DFT results

| Compound | Space group | System | Method | Remark | Result |
|---|---|---|---|---|---|
| gaseous ZnMe2(py)⁻ | - | doublet, anion of: dimethyl(pyridine)zinc | ωB97X-D3(BJ) | - | energy of zero-point vibrations 4.259 eV |
| the gas-phase dissociation GeFCl3⁻ → GeFCl2 + Cl⁻ | - | - | ωB97M-V//ωB97X-D3(BJ) | not checked against measurements | D(0 K) 2.17 eV |
| the reaction SiClOC(CH3)(CHC(CH3)(O))* → SiOC(CH3)(CHC(CH3)(O))* + Cl* on Ni/Si-terminated NiSi(111) | - | - | harmonic transition-state theory on rev-vdW-DF2 | this method missed its lab check on barriers; the surface itself rearranges | common logarithm of the rate constant of the back reaction in s⁻¹ per site, at 300 °C and unit coverages 3.1 |
| CH2NHC* → CH2NC* + H* on the Si-terminated CoSi2(111) surface | - | - | RPBE//rev-vdW-DF2 | - | transition-state energy relative to the adsorbed reactant 1.44 eV |
| initially bare Cu(111), after adsorbing 18.2 F per nm² | - | reaction HF(g) → F(surface) + 1/2 H2(g), 0.66 nm² cell | rev-vdW-DF2//r2SCAN+rVV10 | r2SCAN+rVV10 missed its lab check; a rebuilt layer, which a real surface needn't reach | average reaction energy from zero to this coverage 0.19 eV |
| monoclinic ZrO2 | P21/c | interstitial Cl | r2SCAN with HSE06 band edges | a lower state may be missing; an unsure finite-size correction; the host's gap may be too narrow | ε(3+/+) − Ev 1.36 eV; Ec − ε(3+/+) 3.85 eV |
| GaAs (gallium arsenide) | F-43m, no. 216 | O_As substitutional defect at a 90° Shockley partial with Ga core, Burgers vector 1/6⟨112⟩, line along ⟨110⟩, glide plane (111), core structure: glide set, with the double-period reconstruction, one defect per 16.0 Å of line | HSE06 on r2SCAN geometries | not checked against measurements | equilibrium charge state q at the dislocation core for EF = E_VBM + Eg/2 1 e; lowest-formation-energy charge state in the bulk crystal, EF at midgap 1 e; Fermi level above the bulk VBM at which the defect in the bulk changes between charge states +1 and -1 0.96 eV |
| hexagonal La2O3 | P-3m1 | Nb on La's site | DFT-HSE06 | a further charge may be stable | most positive stable charge state 2 e |
| amorphous SiO2 film surface with an areal OH density of 4.1/nm² | - | reaction O-H* + HfI4 → O-HfI3* + HI at a full inhibitor layer of acetic acid (bound by AcOH + OH* → C2H3O2* + H2O; 3.4 per nm²), cell footprint 1.45 nm² | r2SCAN+rVV10 | not checked against measurements; one patch of a glass that a learned potential made; the slab has a lower form | adsorbed-product state energy with respect to the isolated reactants -1.05 eV; reaction energy including product desorption, relative to the separated reactants -0.60 eV |
| 3C-SiC | - | Ir substitutional on Si (Ir_Si), +1 charge state, excluding phonon scattering by free carriers | r2SCAN + T-matrix and Boltzmann transport | this method missed its lab check on dopants that give free carriers; the defect's scattering is probably a little low | κL at 300 K with 1 × 10¹⁷ defects/cm³ 499 W/(m K); κph (T = 300 K, n_def = 1 × 10¹⁸ cm⁻³) 470 W/(m K); 300 K lattice thermal conductivity at a defect density of 1E19 cm-3 371 W/(m K); lattice thermal conductivity at 300 K for a defect concentration of 1 × 10²⁰ cm⁻³ 175 W/(m K) |
| atomic Cl adsorbed on Ge(100)-(2×1), with one Cl on each dimer atom | - | coverage 0.78 per nm² | r2SCAN+rVV10 | not checked against measurements; a self-trapped state could be lower; the gap nearly closes, so it's sensitive to the cell and method; a bond of the surface opens | adsorption energy, negative when adsorption is favourable -1.58 eV; adsorption energy referenced to half a gas-phase Cl2 molecule -0.27 eV |
| O-site vacancy in amorphous quaternary In–Ga–Zn–O, In:Ga:Zn = 3:1:2 | - | averaged over sites, EF = CBM, ½O2 reference | DD-PBE0 | a learned potential made the glass; not checked against measurements | energy of formation for charge state +2 3.30 eV |
| gas-phase dissociative ionization e⁻ + InEt2 → InEt + C2H5⁺ + 2 e⁻ | - | - | PBE0-D3(BJ)//ωB97X-D3(BJ) | not checked against measurements | thermochemical reaction threshold ΔE(0 K) 9.09 eV |
| the reaction W(OH)F4* + H* → WF4* + H2O* on Si-terminated tetragonal WSi2(112) | - | - | harmonic transition-state theory on rev-vdW-DF2 | this method missed its lab check on barriers; only an estimate, as no saddle converged | log10(kf/s⁻¹) at 200 °C, per site at unit coverages -8.9; log10(kf/s⁻¹) at 300 °C, per site at unit coverages -4.7; log10(kf/s⁻¹) at 400 °C, per site at unit coverages -1.7; common logarithm of the rate constant of the back reaction in s⁻¹ per site, at 300 °C and unit coverages 5.6 |
| AuCu3-type YIn3 | Pm-3m, no. 221 | r²SCAN geometry | LAK | - | average Fermi velocity 9.73 ×10⁵ m/s |
| ClF3 on the Si(100)-(2×1):H surface, one H on every dimer atom | - | intact molecule, surface coverage 0.85 nm^-2 | ωB97M-V//r2SCAN+rVV10 | not checked against measurements; at best metastable, as a reacted form is lower in r2SCAN+rVV10 | adsorption energy, negative when adsorption is favourable -0.09 eV |
| the aqueous oxidation of the Ge-Si bond of Ge(SiH3)(OH)2-SiH3 (a cluster model of SiGe) by peracetic acid | - | 3 further explicit waters, etchant at 1 mol/L, multistep oxidation | r2SCAN-D4/SMD//B3LYP-D4 | this method missed its lab check | ΔG(separated reactants → reactant complex) at 25 °C 13.5 kJ/mol; Gibbs energy change at 25 °C on going from the separated reactants to transition state 1 (Ge-O formation accompanied by 3 H transfers) 53.1 kJ/mol; G_rel of the 1st intermediate (adduct, T = 25 °C, referenced to separated reactants) 21.8 kJ/mol; Gibbs energy of the second transition state relative to the separated reactants (Si-O forms and Ge-O breaks, 25 °C) 67.0 kJ/mol; Gibbs energy of the second intermediate relative to the separated reactants (with the bond whole, 25 °C) 49.1 kJ/mol; Gibbs energy of the third transition state relative to the separated reactants (Ge-O forms, Ge-Si breaks, O-O breaks and 2 H transfers, 25 °C) 54.2 kJ/mol |
| In-Ga-Zn oxide (amorphous, 1:4:1 metal atomic ratio) | - | O atom (bonded to 2 Ga and 1 Zn; 2.66 Å from the defect) at interstitial H (charge -1; as H on metal; nearest metals Ga at 1.5 Å, Zn at 1.7 Å, Ga at 2.9 Å, Ga at 3.3 Å and Ga at 3.4 Å) | DFT-r2SCAN | not checked against measurements; a learned potential made the glass; usually not the lowest form at this charge; without the cell's charged background, about 0.2 eV higher per unit of positive charge; with the core hole its sign may differ | initial-state chemical shift of the O 1s binding energy from its mean in the defect-free film -0.02 eV; initial-state chemical shift of the O 1s XPS binding energy from the same atom's defect-free value -0.19 eV |
| In-Ga-Zn oxide (amorphous, 3:1:1 metal atomic ratio) | - | O atom (bonded to 3 In at 2.09 to 2.15 Å), pristine, quenched model 3 | r2SCAN with semicore states | such values missed their lab check; a learned potential made the glass | nuclear quadrupole coupling constant C_Q of ¹⁷O 3.96 MHz |
| hydroxylated m-HfO2(-111) (2.3 terminal OH/nm², 2.3 bridging OH/nm²) | - | reaction SiMe3(NMe2) → SiMe3* + NMe2* (with further changes of bonds; SiMe3(NMe2) = (dimethylamino)trimethylsilane), cell footprint 1.31 nm² | ωB97M-V//r2SCAN+rVV10 | not checked against measurements; other bonds change too | adsorbed-product state energy with respect to the isolated reactants -2.66 eV |
| orthorhombic Pca2_1 ZrO2 doped with Si on 6.25% of the cation sites, with uncompensated vacancies on 3.12% of the O sites | - | no applied stress, one SQS realization with cell contents Zr30Si2O62 | r2SCAN+rVV10 | - | Bader charge of Si (average) 2.70 e; Bader charge of Zr (average) 2.64 e; Bader charge of O (average) -1.36 e |
| NH2 overlayer on CoAl(110) with both Al and Co exposed | - | 0.91 nm² of surface per periodic cell | rev-vdW-DF2 | not checked against measurements | adlayer formation energy per adsorbate at 1.1/nm², with gaseous NH3 and H2 as reference states -0.62 eV; adlayer formation energy per adsorbate at 4.4/nm², with gaseous NH3 and H2 as reference states -0.57 eV; adlayer formation energy per adsorbate at 8.8/nm², with gaseous NH3 and H2 as reference states -0.51 eV; adlayer formation energy per adsorbate at 9.9/nm², with gaseous NH3 and H2 as reference states -0.40 eV; adlayer formation energy per adsorbate at 11.0/nm², with gaseous NH3 and H2 as reference states -0.30 eV; adlayer formation energy per adsorbate at 13.2/nm², with gaseous NH3 and H2 as reference states -0.08 eV |
| an adatom of Ti on free-standing monolayer 1T-PtSe2 | - | - | DFT-HSE06 | the same atoms are lower as another defect; such sites, shapes and spins missed their lab check | Bader partial charge on the Ti atom, cell charge +1 1.66 e; total magnetic moment (spin only) in charge state 0 0.0 μ_B; d_min(Ti–Se) in charge state 0 2.30 Å; Bader partial charge on the Ti atom, cell charge 0 1.66 e; total magnetic moment (spin only) in charge state -1 1 μ_B; d_min(Ti–Se) in charge state -1 2.31 Å |
| amorphous In-Ga-Zn oxide (In:Ga:Zn = 2:3:1) | - | O atom (bonded to 2 In and 1 Ga; 2.75 Å from the defect) at an O vacancy holding one H (charge +1; as H on metal; the missing O was bonded to 1 In and 2 Ga; nearest metals Ga at 1.8 Å, In at 2.2 Å, Ga at 2.9 Å, Ga at 3.4 Å and Ga at 3.6 Å) | LAK on r2SCAN geometries | such values missed their lab check; a learned potential made the glass; includes a lasting rearrangement of the glass | nuclear quadrupole coupling constant C_Q of ¹⁷O 5.20 MHz |